chlorinated monoclinic HfO2(-111) with 2.3 terminal and 6.9 bridging Cl per nm², recoil ejection of HfCl from the surface, single trajectory, E_recoil = 22.87 eV, HfCl with its bridging ligands kicked collectively along the outward normal, 4 Hf–O + 2 Hf–Cl + 2 Cl–Hf bonds to the surface, Hf depth 2.16 Å below the top atom, cell area 1.31 nm², 0 K, leaving fragment = kicked atoms + ligands still attached − any lost by r2SCAN molecular dynamics (remark: may be off, as the trajectory didn't conserve energy well) -> rise of the departing fragment at a time of 13.06 fs 0.58 Å, rise of the departing fragment at a time of 23.65 fs 1.03 Å, rise of the departing fragment at a time of 37.15 fs 1.55 Å, rise of the departing fragment at a time of 51.36 fs 2.06 Å, rise of the departing fragment at a time of 65.86 fs 2.53 Å, rise of the departing fragment at a time of 85.14 fs 3.03 Å
monolayer MoS2 containing Cl_S substitutional defects at 2.9 nm⁻², recoil ejection of Mo from the surface, kick along the outward normal to the Mo atom, which has 4 Mo-S and 2 Mo-Cl bonds to the surface and lies 1.90 Å below the highest atom, 1.40 nm² cell at 0 K, one trajectory after a recoil of 12.14 eV, the departing fragment being the kicked atoms with any ligands that hung on them, less any that have broken away by r2SCAN molecular dynamics -> rise of the departing fragment at a time of 10.57 fs 0.50 Å, rise of the departing fragment at a time of 24.7 fs 1.03 Å, rise of the departing fragment at a time of 45.03 fs 1.54 Å, rise of the departing fragment at a time of 69.27 fs 2.05 Å, rise of the departing fragment at a time of 94.61 fs 2.58 Å, rise of the departing fragment at a time of 115.48 fs 3.02 Å
β-Si3N4(0001) with 6.0 NH2 and 6.0 NH per nm², then modified (NH2 replaced by Cl: 0.7 per nm²), recoil ejection of SiCl from the surface, E_recoil = 37.37 eV applied to SiCl as a whole along the outward surface normal, 3 Si-N surface bonds, Si 2.30 Å below the topmost atom, 1.50 nm² cell, 0 K, single trajectory, desorbing fragment = kicked atoms and any ligands dragged along, minus those lost by r2SCAN molecular dynamics -> rise of the departing fragment at a time of 5.08 fs 0.53 Å, rise of the departing fragment at a time of 10.23 fs 1.05 Å, rise of the departing fragment at a time of 15.46 fs 1.53 Å, rise of the departing fragment at a time of 21.62 fs 2.07 Å, rise of the departing fragment at a time of 26.93 fs 2.52 Å, rise of the departing fragment at a time of 33.24 fs 3.03 Å